DFT results

| formula | symmetry | method | result |
|---|---|---|---|
| Co2(OH)3Cl | C2/m | r²SCAN+U | RMS atomic displacement (Co, a axis, 298 K) 0.096 Å; r.m.s. amplitude of vibration of cobalt parallel to the b axis at 298 K 0.095 Å; rms vibrational amplitude of cobalt in the c direction at 298 K 0.096 Å; RMS atomic displacement (O, a axis, 298 K) 0.102 Å; r.m.s. amplitude of vibration of oxygen parallel to the b axis at 298 K 0.097 Å; rms vibrational amplitude of oxygen in the c direction at 298 K 0.101 Å |
| CuEuSb | P6_3/mmc | DFT (r2SCAN) | rms vibrational amplitude of europium in the c direction at 298 K 0.096 Å; root mean square atomic displacement (Eu, ⊥ c, 298 K) 0.099 Å; rms vibrational amplitude of copper in the c direction at 298 K 0.146 Å; root mean square atomic displacement (Cu, ⊥ c, 298 K) 0.093 Å; rms vibrational amplitude of antimony in the c direction at 298 K 0.109 Å; root mean square atomic displacement (Sb, ⊥ c, 298 K) 0.080 Å |
| Co2O6Te | P4_2/mnm | r²SCAN+U | rms vibrational amplitude of cobalt in the c direction at 298 K 0.043 Å; root mean square atomic displacement (Co, ⊥ c, 298 K) 0.048 Å; rms vibrational amplitude of tellurium in the c direction at 298 K 0.040 Å; root mean square atomic displacement (Te, ⊥ c, 298 K) 0.044 Å; rms vibrational amplitude of oxygen in the c direction at 298 K 0.055 Å; root mean square atomic displacement (O, ⊥ c, 298 K) 0.072 Å |
| YBiO3 | C2/c | DFT (r2SCAN) | RMS atomic displacement (O, a axis, 298 K) 0.113 Å; r.m.s. amplitude of vibration of oxygen parallel to the b axis at 298 K 0.112 Å; rms vibrational amplitude of oxygen in the c direction at 298 K 0.104 Å |
| BiIn2SbO8 | Cmmm | DFT (r2SCAN) | RMS atomic displacement (Bi, a axis, 298 K) 0.054 Å; r.m.s. amplitude of vibration of bismuth parallel to the b axis at 298 K 0.074 Å; rms vibrational amplitude of bismuth in the c direction at 298 K 0.051 Å; RMS atomic displacement (In, a axis, 298 K) 0.068 Å; r.m.s. amplitude of vibration of indium parallel to the b axis at 298 K 0.070 Å; rms vibrational amplitude of indium in the c direction at 298 K 0.055 Å |
| B2Li3O6Sc | P2_1/c | DFT (r2SCAN) | RMS atomic displacement (Li, a axis, 298 K) 0.111 Å; r.m.s. amplitude of vibration of lithium parallel to the b axis at 298 K 0.118 Å; rms vibrational amplitude of lithium in the c direction at 298 K 0.115 Å; RMS atomic displacement (Sc, a axis, 298 K) 0.070 Å; r.m.s. amplitude of vibration of scandium parallel to the b axis at 298 K 0.071 Å; rms vibrational amplitude of scandium in the c direction at 298 K 0.071 Å |
| PdSnTm | P-62m | DFT (r2SCAN) | rms vibrational amplitude of thulium in the c direction at 298 K 0.085 Å; root mean square atomic displacement (Tm, ⊥ c, 298 K) 0.085 Å; rms vibrational amplitude of palladium in the c direction at 298 K 0.102 Å; root mean square atomic displacement (Pd, ⊥ c, 298 K) 0.082 Å; rms vibrational amplitude of tin in the c direction at 298 K 0.082 Å; root mean square atomic displacement (Sn, ⊥ c, 298 K) 0.077 Å |
| CsLa2CuTeS3 | Cmcm | r²SCAN+rVV10 | RMS atomic displacement (Cu, a axis, 298 K) 0.206 Å; r.m.s. amplitude of vibration of copper parallel to the b axis at 298 K 0.134 Å; rms vibrational amplitude of copper in the c direction at 298 K 0.103 Å; RMS atomic displacement (Te, a axis, 298 K) 0.091 Å; r.m.s. amplitude of vibration of tellurium parallel to the b axis at 298 K 0.099 Å; rms vibrational amplitude of tellurium in the c direction at 298 K 0.138 Å |
| CCa4N4 | Pnma | DFT (r2SCAN) | RMS atomic displacement (Ca, a axis, 298 K) 0.085 Å; r.m.s. amplitude of vibration of calcium parallel to the b axis at 298 K 0.085 Å; rms vibrational amplitude of calcium in the c direction at 298 K 0.092 Å; RMS atomic displacement (C, a axis, 298 K) 0.098 Å; r.m.s. amplitude of vibration of carbon parallel to the b axis at 298 K 0.102 Å; rms vibrational amplitude of carbon in the c direction at 298 K 0.102 Å |
| Ba5SSe4 | Immm | r²SCAN+rVV10 | RMS atomic displacement (Ba, a axis, 298 K) 0.103 Å; r.m.s. amplitude of vibration of barium parallel to the b axis at 298 K 0.105 Å; rms vibrational amplitude of barium in the c direction at 298 K 0.103 Å; RMS atomic displacement (Se, a axis, 298 K) 0.107 Å; r.m.s. amplitude of vibration of selenium parallel to the b axis at 298 K 0.106 Å; rms vibrational amplitude of selenium in the c direction at 298 K 0.107 Å |
| Y4Zr3O12 | P1 | DFT (r2SCAN) | RMS atomic displacement (Y, a axis, 298 K) 0.063 Å; r.m.s. amplitude of vibration of yttrium parallel to the b axis at 298 K 0.066 Å; rms vibrational amplitude of yttrium in the c direction at 298 K 0.064 Å; RMS atomic displacement (Zr, a axis, 298 K) 0.060 Å; r.m.s. amplitude of vibration of zirconium parallel to the b axis at 298 K 0.063 Å; rms vibrational amplitude of zirconium in the c direction at 298 K 0.064 Å |
| CoSc2Si2 | C2/m | DFT (r2SCAN) | RMS atomic displacement (Si, a axis, 298 K) 0.074 Å; r.m.s. amplitude of vibration of silicon parallel to the b axis at 298 K 0.066 Å; rms vibrational amplitude of silicon in the c direction at 298 K 0.069 Å |